Simulation summary

[PBE0-D3(BJ)] gas-phase reaction GeCl2(NMe2)2 → GeCl(NMe2)2 + Cl: bond strength as the dissociation enthalpy at T = 298 K = 387.8 kJ mol⁻¹, entropy of reaction, ΔS_rxn (T = 298 K, P = 1 bar) = 148 J/(mol K)
[PBEsol] N-doped tetragonal (P42/nmc) HfO2 with N on 3.12% of anion sites and charge-compensating O vacancies on 1.56% of O sites, stress-free, Hf32O61N2 cell (remark: not checked against measurements; the tetragonal cell is distorted, and is tetragonal only on average; the atoms moved further after the cell was relaxed, which leaves some stress): shortest pseudocubic lattice parameter = 5.050 Å, intermediate axis length of the pseudocubic unit cell = 5.053 Å, longest pseudocubic axis = 5.145 Å
[rev-vdW-DF2 on r2SCAN+rVV10 geometries] OH-containing amorphous SiO2 (OH/Si molar ratio 1/6, cell composition Si36O75H6), reaction Si-OH + H2 → Si-H + H2O of one molecule with one Si-OH bond, at one 1.6 Å bond picked for a low product, with the attacked Si bonded to 4 O, and the leaving O to 1 H and 1 Si at an angle of 118° to the bond (remark: not checked against measurements; the glass is a bond-switching model): energy of the molecular precursor state relative to the gas-phase molecule plus the empty glass = -0.13 eV
[scalar-relativistic r2SCAN] single gas-phase pair of neutral Rb and Xe atoms, lowest electronic state found: ΔE from the lowest to the next-lowest electronic configuration found at R = 0.35 Å = 0.19 eV, ΔE from the lowest to the next-lowest electronic configuration found at R = 0.4 Å = 0.15 eV, ΔE from the lowest to the next-lowest electronic configuration found at R = 0.45 Å = 0.01 eV, ΔE from the lowest to the next-lowest electronic configuration found at R = 0.5 Å = 0.21 eV, ΔE from the lowest to the next-lowest electronic configuration found at R = 0.6 Å = 0.21 eV, ΔE from the lowest to the next-lowest electronic configuration found at R = 1 Å = 0.58 eV
[ωB97M-V/C-PCM//B3LYP-D4] splitting of the Si–N linkage of Si(OH)3-NH2 (a molecular model of silicon nitride) by a pair of HF molecules in aqueous media, 3 further explicit waters, etchant at 1 mol/L, its parts already together, associative path (remark: this method missed its lab check; ωB97M-V's Si-N barriers are far below those from measured etch rates): Gibbs energy of activation at 25 °C taken as the largest increase from the reactants or any preceding minimum = 14.1 kJ mol⁻¹, log10 of the reaction rate per bond in 1/s from the Eyring equation at 25 °C with the preassociated etchant complex at 1 M = 10.3
[r2SCAN+rVV10] rocksalt-structured AlN with substitutional Hf (18.8% of cation sites) and charge-compensating cation vacancies (6.25% of cation sites), stress-free, one quasi-random Al36Hf9N48 cell: cell volume per cation = 18.17 Å³
[binary-encounter-Bethe (BEB) theory on Hartree-Fock orbitals with an ωB97M-V threshold] gaseous SeH(OMe), name: hydrido(methoxo)selenium (remark: not checked against measurements): electron-impact ionization rate constant (Maxwellian EEDF, Te = 2 eV) = 3e-16 m³/s, electron-impact ionization rate constant (Maxwellian EEDF, Te = 3 eV) = 2.1e-15 m³/s, electron-impact ionization rate constant (Maxwellian EEDF, Te = 5 eV) = 1.2e-14 m³/s, electron-impact ionization rate constant (Maxwellian EEDF, Te = 10 eV) = 6.1e-14 m³/s
[scalar-relativistic r2SCAN] an isolated pair of neutral V and Ge atoms, lowest electronic state found, the interaction energy over the bare nuclei's repulsion (remark: not checked against measurements; r2SCAN's free V atom has a configuration that isn't the lowest in CCSD(T)): screening function χ at an internuclear separation of 0.9 Å = 0.0134, screening function χ at an internuclear separation of 1 Å = 0.00945, screening function χ at an internuclear separation of 1.1 Å = 0.00653, screening function χ at an internuclear separation of 1.2 Å = 0.00447, screening function χ at an internuclear separation of 1.3 Å = 0.00304, screening function χ at an internuclear separation of 1.4 Å = 0.00204
[PBEsol] Rh(111) with Sb in a quarter of its top layer (remark: the added element's arrangement is assumed): work function φ = 4.8 eV
[r2SCAN] wurtzite AlN (P6_3mc, hexagonal), Mg–O complex (Mg(Al)–O(N)), charge 0: mean QTAIM charge q(N) of 2 atoms 3.6 Å from the centre of the defect = -2.40 e, mean QTAIM charge q(N) of 2 atoms 3.9 Å from the centre of the defect = -2.40 e, mean QTAIM charge q(Al) of 2 atoms 4.0 Å from the centre of the defect = 2.40 e
[r2SCAN] Ta (Im-3m, cubic), in shear on (110) along [1-10], other stresses relaxed: lowest phonon frequency on a small supercell's q-grid at shear strain γ = 9.6% (zone-center acoustic modes omitted, negative for an unstable mode) = 1.57 THz
[ωB97M-V//ωB97X-D3(BJ)] the gas-phase ligand exchange MoF6 + Al(CH3)2Cl → MoClF5 + Al(CH3)2F (remark: not checked against measurements): 298 K enthalpy of the transition structure for elementary step 2 of 2 on the singlet PES relative to infinitely separated reactants = 14.3 kJ mol⁻¹
[harmonic transition-state theory on rev-vdW-DF2] SiH3Cl(ads) → SiH2Cl(ads) + H(ads) on MoSi2(112) (tetragonal, Si termination, O precoverage 12.1 nm⁻²), 1.24 nm² cell (remark: this method missed its lab check on clean surfaces' barriers; the surface itself rearranges; the layer has a lower arrangement that the search missed; may include a further rebuilding of the surface): log₁₀ of the forward rate constant kf (s⁻¹) at 200 °C = -1.7, log₁₀ of the forward rate constant kf (s⁻¹) at 300 °C = 0.8, log₁₀ of the forward rate constant kf (s⁻¹) at 400 °C = 2.6, log10 of the reverse reaction rate per site in s⁻¹ at unit coverages and 300 °C = 0.0
[ωB97X-D3(BJ)] gaseous Ru(OH)ClF4 (remark: spin-contaminated): electric dipole moment = 3.08 D
[HSE06 + Boltzmann transport with a constant relaxation time] LiYCu2P2 (P-3m1, trigonal), r2SCAN structure (remark: the same calculation in r2SCAN missed its lab check on Hall coefficients for a constant mean free path; its Fermi surface is small, so slight doping could change this greatly): ordinary Hall coefficient for B ∥ a and ωcτ ≪ 1 at 295 K (RH < 0 for electrons) = -66.7 ×10⁻¹⁰ m³/C, ordinary part of the weak-field Hall coefficient at 295 K for H//c (RH < 0 if electron-like) = 71.5 ×10⁻¹⁰ m³/C, ordinary ⟨RH⟩ (295 K, B → 0, orientation average) = -20.7 ×10⁻¹⁰ m³/C
[B3LYP-D4/C-PCM] cleavage of the Si-N bond in Si(NHSiH3)(NH2)2-NHSiH3 (a Si3N4 model cluster) by aqueous F⁻, 3 further explicit waters, etchant at 1 mol/L, associative path (remark: this method missed its lab check; ωB97M-V's Si-N barriers are far below those from measured etch rates): Gibbs free energy at 25 °C of the upper point relative to the lower point (points taken from the ωB97M-V barrier) = 93.5 kJ mol⁻¹